DFT results

| Compound | Space group | Case | Theory | Surface energy [J/m2] |
|---|---|---|---|---|
| CuGeP2 | I-42d | (110) surface, 7.5 Å film | r2SCAN+D3(BJ) | 1.09 |